Calculated properties

According to r2SCAN+U, TiGeVO6 (P4_2nm) has a C11 of 303 GPa, a C12 of 177 GPa, a C13 of 170 GPa, a C33 of 483 GPa, a C44 of 135 GPa and a C66 of 246 GPa.
At the r2SCAN+U level, TiSc3O6 (P-1) shows a C24 of 3.4 GPa, a C25 of -8.8 GPa, a C26 of -15.5 GPa, a C34 of -5.3 GPa, a C35 of 3.0 GPa and a C36 of -6.8 GPa.
According to r2SCAN, β-Cu4Ti has a C11 of 260 GPa, a C12 of 89.3 GPa, a C13 of 132 GPa, a C22 of 290 GPa, a C23 of 88.5 GPa and a C33 of 275 GPa.
At the r2SCAN level, LaMg3In2 (C2/m) shows a C44 of 28.0 GPa, a C55 of 12.4 GPa, a C66 of 38.2 GPa, a C15 of 0.8 GPa, a C25 of 3.3 GPa and a C35 of 8.8 GPa.